Computed values

r2SCAN+rVV10 run on tetragonal Y5BTe4 [I4/m, #87] finished: magnetization M = 0.0 μ_B/atom
r2SCAN meta-GGA run on tetragonal Y2Sc2Ge2O [I4/mmm, #139] finished: bulk modulus B = 100 GPa
r2SCAN+U run on triclinic silver manganese phosphate [P-1, #2] finished: mass density = 4.97 g/cm3, formation energy with respect to competing phases = -8 meV/atom
r2SCAN+rVV10 run on orthorhombic manganese gold indium selenide MnAu3In20Se32 [Fmm2, #42] finished: mass density = 5.75 g/cm3, formation energy with respect to competing phases = 29 meV/atom, E_coh = 3.37 eV per atom, Fermi-level density of states = 0.08 per eV per atom
r2SCAN+rVV10 run on monoclinic CoSi3P3(101) surface [P21, #4] finished: semilocal electron affinity χ = E_vac − EC = 4.17 eV, VBM depth below vacuum (semi-local functional) = 5.66 eV
r2SCAN+rVV10 run on monoclinic intermetallic Mg2Ag5Zn5 [C2/m, #12], V_{Zn}^× defect, Zn-rich finished: E_form = 0.5 eV
band alignment in G0W0 (on r2SCAN's bands) run on orthorhombic actinium aluminum selenide Ac3AlSe6(110) surface [Cmc21, #36] finished: IP (G0W0, most stable surface) = 6.46 eV, electron affinity from one-shot GW = 3.08 eV
HSE06 hybrid DFT run on monoclinic calcium tin oxide Ca2Sn3O8 [C2/m, #12] finished: calculated smallest direct gap = 4.65 eV, mass density = 5.21 g/cm3, formation energy with respect to competing phases = -3 meV/atom
r2SCAN+rVV10, against HSE06's band edges run on cubic ordered GaSb0.25As0.75 [P-43m, #215], H_{i} defect finished: energy separation between the deepest defect level and the nearest band edge = 0.27 eV, donor depth below Ec = 0.27 eV, acceptor ionisation energy (EA − EV) = 0.56 eV, formation energy of H_i⁺ at the VBM = 1.51 eV
r2SCAN meta-GGA run on tetragonal intermetallic Zr4CuAl [P4/mmm, #123] finished: atomic volume = 20 Å3/atom
r2SCAN+rVV10 run on orthorhombic bismuth copper telluride BiCuTe2(001) surface [Pnma, #62] finished: surface energy per unit area = 0.3 J/m2
a calculation of effective masses (r2SCAN on HSE06's structure, without spin-orbit coupling) run on orthorhombic Ca2InPN4 [Pmn21, #31] finished: electron density-of-states effective mass = 0.31 m₀, density of states effective mass of holes mdh = 4.44 m₀, average effective mass of holes = 2.79 m₀, minimum interband spacing to the next-higher band over near-edge electron states = 1.27 eV, lightest principal electron mass = 0.19 m₀, electron effective mass in the heaviest direction = 0.43 m₀